Computed values

compound & system & functional & remark & result \\
\hline
gas-phase reaction WOBr → WBr + O & - & PBE0-D3(BJ) & not checked against measurements & molar reaction enthalpy at 298 K 700.6 kJ mol⁻¹; entropy change on reaction at a temperature of 298 K and a pressure of 1 bar 118 J/(mol K) \\
gas-phase reaction MoH2Cp2 + Si(OH)4 → MoH2(OSi(OH)3)Cp + CpH & second reactant: a molecular model of a silanol, in a model with no Si-H; surface modeled: silica & r2SCAN-D4//ωB97X-D3(BJ) & not checked against measurements & ΔH of reaction at 298 K 127.8 kJ mol⁻¹ \\
the gas-phase reaction CH3CH2OH + Si(NH2)4 → NH3 + Si(NH2)3(OCH2CH3) & second reactant: a molecular model of an amino group; surface modeled: silicon nitride & r2SCAN-D4//ωB97X-D3(BJ) & not checked against measurements & ΔH of reaction at 298 K -49.3 kJ mol⁻¹ \\
the gas-phase reaction TiI4 + H2S → TiI3(SH) + HI & - & ωB97M-V//PBE0-D3(BJ) & not checked against measurements & enthalpy change of the reaction at 298 K 40.8 kJ mol⁻¹; ΔrG (298 K, 1 bar) 34 kJ mol⁻¹; ΔrG (500 K, 1 bar) 28 kJ mol⁻¹; ΔrG (700 K, 1 bar) 21 kJ mol⁻¹ \\
the gas-phase reaction CF2CCHC(CF2)OH → CF2CCHC(CF2)O + H & - & ωB97M-V//PBE0-D3(BJ) & - & molar reaction enthalpy at 298 K 335.9 kJ mol⁻¹ \\
the gas-phase abstraction SiHCl3 + H → SiCl3 + H2 & - & ωB97M-V//ωB97X-D3(BJ) & - & ΔH of reaction at 298 K -42.9 kJ mol⁻¹; ΔG of reaction at 100 °C and 1 bar -51.0 kJ mol⁻¹; ΔG of reaction at 200 °C and 1 bar -53.1 kJ mol⁻¹; ΔG of reaction at 300 °C and 1 bar -55.3 kJ mol⁻¹; ΔG of reaction at 400 °C and 1 bar -57.4 kJ mol⁻¹ \\
gas-phase reaction SiMe3(NEt2) + NH3 → SiMe2(NH2)(NEt2) + CH4 & - & ωB97M(2)//PBE0-D3(BJ) & - & enthalpy change of the reaction at 298 K -66.8 kJ mol⁻¹ \\
gas-phase oxidative addition CoCp(CO) + H2O → CoHCp(OH)(CO) & - & PBE0-D3(BJ)//ωB97X-D3(BJ) & the same calculation in ωB97M-V missed its lab check on transition metals' reaction enthalpies & ΔH of reaction at 298 K 68.3 kJ mol⁻¹ \\
gas-phase reaction AsH2(tBu) + NH3 → AsH2(NH2) + isobutane & - & PBE0-D3(BJ) & not checked against measurements & enthalpy change of the reaction at 298 K 15.8 kJ mol⁻¹; reaction entropy at a temperature of 298 K and a pressure of 1 bar 18 J/(mol K) \\
gas-phase reaction WF4 → WF3 + F & - & r2SCAN+rVV10//PBE0-D3(BJ) & - & molar reaction enthalpy at 298 K 528.2 kJ mol⁻¹ \\
gas-phase reaction Ni(acac)2 → Ni(acac) + acac & acac: acetylacetonate & RPBE//PBE0-D3(BJ) & not checked against measurements; a ground state's spin is unsure & molar reaction enthalpy at 298 K 324.2 kJ mol⁻¹ \\
vapor-phase conversion of GaF3 and AlCl3 into GaClF2 and AlCl2F by exchange of ligands & - & PBE0-D3(BJ)//ωB97X-D3(BJ) & not checked against measurements & ΔH of reaction at 298 K -56.6 kJ mol⁻¹ \\
gas-phase reaction CH2CHCHCCCH2 → CH2CHCCCCH2 + H & - & rev-vdW-DF2//PBE0-D3(BJ) & - & molar reaction enthalpy at 298 K 360.0 kJ mol⁻¹ \\